Computed values

## Ti at the coincidence interface of Cu(111) with bcc Ta(110), one solute atom per 0.78 nm², matched at 14:10 surface cells, rotated by 10.2°, Ta strained by 3.1% and -2.7%
r²SCAN results
remark: not checked against measurements; an idealized interface, with no sites tried inside the Ta
energy change on moving the solute from a substitutional site in bulk Cu to the most stable segregation site: -0.33 eV

## the aqueous reaction NH3 + Si(OH)3(NHSiH3) → SiH3(NH2) + Si(OH)3(NH2), undissociated molecules at 1 mol/L in pure water, no explicit solvent
PBE0-D3(BJ)/SMD//B3LYP-D4 results
remark: checked against only a few measurements
Gibbs free energy of reaction at 25 °C: 7.0 kJ mol⁻¹

## amorphous InGaZnO4 quenched at 270 K/ps, O atom (of a hydroxyl; neighbours In at 2.16 Å (which has 6 O), In at 2.25 Å (6 O), Zn at 2.26 Å (5 O), Zn at 2.45 Å (5 O); H at 0.969 Å; 0.97 Å from the defect) at interstitial H (charge +1; as a hydroxyl; nearest metals In at 2.5 Å, Zn at 2.5 Å, Zn at 2.7 Å, Zn at 2.7 Å and In at 2.7 Å)
LAK on r2SCAN geometries results
remark: such values missed their lab check; a learned potential made the glass
¹⁷O quadrupolar coupling constant C_Q: -6.41 MHz
η_Q: 0.34

## first-order saddle point on the gas-phase protolysis pathway from In(CH3)3 + HCOOH to In(HCOO)(CH3)2 + CH4, singlet path
ωB97X-D3(BJ) results
abs(ν_imag): 1105 cm^-1
Hirshfeld group charge Q of the atoms originating from the first reactant: 0.08 e